[PBEsol+D3(BJ)] Hg2SeTe in P3m1 (remark: doubtful: it includes the strain energy of another functional's geometry): E_form = -0.06 eV per atom
[LDA] zirconium(IV) sulfide in I4_1/amd (remark: doubtful: it includes the strain energy of another functional's geometry): E_form = -1.60 eV per atom [expt.: ZrS2 (α, P-3m1): formation enthalpy = -577.39 kJ/mol (298 K)]
[r2SCAN] BaZrAl8 in C2/m: E_form = -0.16 eV per atom
[WC] W2CuPt in Pmm2 (remark: doubtful: it includes the strain energy of another functional's geometry): E_form = 0.03 eV per atom
[PBE+D3(BJ)] ZrPtS2Se2 in P2/m: E_form = -0.85 eV per atom
[SevenNet-l3i5 (machine-learned potential)] Cd5S2Se2Te in Imm2: E_form = -0.59 eV per atom
[PBE] silicon carbide in Pmma: E_form = 0.50 eV per atom [expt.: SiC (phase not stated): formation enthalpy = -65.3 kJ/mol, or -0.338 eV/atom (298 K)]
[MACE-MPA-0 (machine-learned potential)] NaLiTa2O6 in Pmm2: E_form = -2.81 eV per atom
[PBE] InBPSb in Pmm2: E_form = 0.17 eV per atom
[LDA] PtNi3GeSi3 in Pm: E_form = -0.58 eV per atom
[PBEsol] LiCo6B4 in P-6m2 (remark: doubtful): E_form = -0.26 eV per atom
[PBE] TaSiAs in P4/nmm: E_form = -0.51 eV per atom
[PBEsol] LaGe3 in Pm-3m: E_form = -0.51 eV per atom
[SevenNet-0 (machine-learned potential)] NaKO in F-43m: E_form = -1.07 eV per atom
[PBE+U] Sr2CoCr2O6 in I4/mmm: E_form = -2.11 eV per atom
[PET-OMat-S (machine-learned potential)] In3GaAs2Sb2 in R3m: E_form = -0.16 eV per atom